Within GGA-PBEsol, Nb4VC2N3 (P3m1) is found to have a D(E) averaged from about 0.4 eV below to about 0.4 eV above E_F of 0.489 states/eV per atom.
Ag₅AuSn₂ (Amm2) was studied in AM05 (remark: doubtful), where its D(E) averaged from about 0.4 eV below to about 0.4 eV above E_F equals 0.307 states/eV per atom.
A neutral missing Si atom (site 1 of 3) in La₂Rh₃GaSi₄ (P4̄m2) (30-atom cell) was studied in TM, where its D(E) averaged from about 0.4 eV below to about 0.4 eV above E_F equals 0.559 states/eV per atom.
A Ba atom occupying a Sr lattice site in Sr₂PdIn₂Sn₄ (I4/mmm) (1 in 8) was studied in r²SCAN+SOC, where its D(E) averaged from about 0.4 eV below to about 0.4 eV above E_F equals 0.467 states/eV per atom.
A neutral missing C atom (site 2 of 6) in Cr₃WMo₂C₆ (P3m1) (48-atom cell) was studied in r²SCAN, where its D(E) averaged from about 0.4 eV below to about 0.4 eV above E_F equals 0.309 states/eV per atom.
CoPt₂Rh₁₂ (I4/m) was studied in r²SCAN, where its D(E) averaged from about 0.4 eV below to about 0.4 eV above E_F equals 1.305 states/eV per atom, its spin polarization near the Fermi level equals 1.66 %, its largest on-site spin moment equals 2.244 Bohr magnetons and its enthalpy of mixing ΔH_mix from the I4/m end members PtRh₄ and CoRh₄ equals -3.603 meV per atom.
Within MS0, MoPd2Ge3 (Pmc21) is found to have a D(E) averaged from about 0.4 eV below to about 0.4 eV above E_F of 0.289 states/eV per atom.
Ba₂IrPt₃Ge₄ (P4̄m2) was studied in r²SCAN, where its D(E) averaged from about 0.4 eV below to about 0.4 eV above E_F equals 0.543 states/eV per atom.
Within vdW-DF3-opt1, a neutral Al vacancy (next to 6 Al, 4 Ni and 4 Pt) in Pt3Ni2CuAl6 (Cmmm) (24-atom cell) is found to have a D(E) averaged from about 0.4 eV below to about 0.4 eV above E_F of 0.377 states/eV per atom.
Within r²SCAN, a neutral Al-on-Y antisite in Y2Au3Al4Sn (P-4m2) (40-atom cell) is found to have a D(E) averaged from about 0.4 eV below to about 0.4 eV above E_F of 0.289 states/eV per atom.
Within HISS, an In atom occupying an Al lattice site in Ca₂PdAl₃ (R3̄m) (1 in 12) is found to have a D(E) averaged from about 0.4 eV below to about 0.4 eV above E_F of 0.377 states/eV per atom.
HfTaSSe₃ (P3m1) was studied in r²SCAN+D3(BJ), where its D(E) averaged from about 0.4 eV below to about 0.4 eV above E_F equals 0.345 states/eV per atom.
A neutral missing Nb atom in TiNb₂Ge₆ (C222) (36-atom cell) was studied in BLYP, where its D(E) averaged from about 0.4 eV below to about 0.4 eV above E_F equals 0.388 states/eV per atom.
A neutral As vacancy in AsP3 (R3m) (64-atom cell) was studied in BEEF-vdW, where its D(E) averaged from about 0.4 eV below to about 0.4 eV above E_F equals 0.189 states/eV per atom.
Within HSE12, Ge substituting for Sn (site 3 of 3) in Mg6Sn5Bi (C2/m) (1 in 10) is found to have a D(E) averaged from about 0.4 eV below to about 0.4 eV above E_F of 0.341 states/eV per atom.
Neutral interstitial Hf in Hf₆Ir₅Rh (P1̄) (24-atom cell) was studied in optB88-vdW, where its D(E) averaged from about 0.4 eV below to about 0.4 eV above E_F equals 0.517 states/eV per atom.